Crystal; Space group; Case; Functional; Result
Sr2Au2Bi; #65; (110) surface plane, 13.5 Å thick; r2SCAN; surface energy 0.85 J/m²
CsRb3Ca2H8; #38; -; HSE06; formation energy -0.36 eV per atom
TiRuRhAl; #216; (110) surface plane, 10.6 Å thick; r2SCAN-L; work function 4.39 eV
La2Pd5P2; P4/mmm; neutral C interstitial, 36-atom cell; r2SCAN+rVV10; density of states within about 0.4 eV of the Fermi level 0.324 states/eV per atom
Ca5Y3S8; #166; -; LDA; density of states within about 0.4 eV of the Fermi level 0.269 states/eV per atom
Co2PdSe4; #12; -; r2SCAN; "transverse speed of sound in a polycrystal 2.225 km/s; elastic Debye temperature 284.8 K"
Pd5Te; #12; (010) surface plane, 11.9 Å thick; PBEsol; surface energy 1.67 J/m²
LaFeCN; #129; (100) surface plane, 3.6 Å thick; PBEsol; surface energy 1.84 J/m²
TaMoTe4; -; sheet; HSEsol; density of states within about 0.4 eV of the Fermi level 0.285 states/eV per atom
B2 RhIn; -; Rh-site Mn, substituted fraction x = 1/16; MACE-MPA-0 (machine-learned potential); substitution energy 1.44 eV
In3Ga2As4Sb; #8; neutral interstitial F, 30 atoms per supercell; LDA; calculated gap between filled and empty levels 0.000 eV
Ag3In; C2/m; Cd substituting for In, 1 in 8; r2SCAN; "lattice constant a 5.905 Å; lattice constant b 5.905 Å; lattice constant c 8.888 Å; mean distance from the doped site to its 12 nearest neighbours 2.950 Å; change in volume per atom -0.217 %"